Calculated properties

With r²SCAN+rVV10, we obtain for initially bare bixbyite In2O3(111), after adsorbing 5.1 HF per nm² (1.78 nm² cell) (remark: a rebuilt layer, which a real surface needn't reach; from a provisional projection) an average O-In back-bond ICOHP before surface modification (bonds that stay intact, surface O that receives 1 added H) of -4.20 eV and a final-state average ICOHP of the unbroken back bonds to In of surface O atoms having 1 added H neighbours of -2.96 eV.